1. PdPt₅ (Cmmm), applied [001]–[100] shear of +4.5%: r2SCAN+D3(BJ) near-Fermi-level density of states (DOS, window half-width ≈ 0.2 eV) 1.614 states/eV per atom, elastic strain energy 7.001 meV atom⁻¹, shear stress 3.539 GPa
2. PdCu2Ag (P4/mmm): LDA near-Fermi-level density of states (DOS, window half-width ≈ 0.2 eV) 0.262 states/eV per atom
3. Pb₃Si₂ (R-3m), at the lattice parameters of Sn₃Si₂: r2SCAN+SOC near-Fermi-level density of states (DOS, window half-width ≈ 0.2 eV) 0.122 states/eV per atom
4. C₄HfNbSi₂ (P3m1), -0.75% isotropic strain within the (0001) plane: PBEsol+SOC near-Fermi-level density of states (DOS, window half-width ≈ 0.2 eV) 0.378 states/eV per atom
5. Ti₃Y (Cmcm), at the lattice parameters of ScTi₃: mBEEF near-Fermi-level density of states (DOS, window half-width ≈ 0.2 eV) 0.855 states/eV per atom
6. Hf₂Sn (I4/mcm): r2SCAN+SOC near-Fermi-level density of states (DOS, window half-width ≈ 0.2 eV) 0.333 states/eV per atom
7. Cu₂O₃Sr (Cmmm): HSE12s near-Fermi-level density of states (DOS, window half-width ≈ 0.2 eV) 0.227 states/eV per atom
8. Au₂STe₂ (C2/m): r2SCAN near-Fermi-level density of states (DOS, window half-width ≈ 0.2 eV) 0.199 states/eV per atom